Calculated properties

When the reaction O-H* + Hf(NEtMe)4 → O-Hf(NEtMe)3* + HNEtMe (Hf(NEtMe)4 = tetrakis(ethylmethylamido)hafnium) at a full inhibitor layer of butylphosphonic acid (bound by BuPO3H2 + OH* → PC4H10O3* + H2O; 3.4 per nm²), less one molecule per cell, on amorphous SiO₂ surface bearing 4.1 OH groups per nm² (cell footprint 1.45 nm²) is calculated with r2SCAN+rVV10 (remark: not checked against measurements; an unconfirmed saddle; one patch of a glass that a learned potential made; the slab has a lower form), the transition-state energy (relative to the separated reactants) is -0.80 eV and the activation barrier (from the adsorbed state) is 0.82 eV.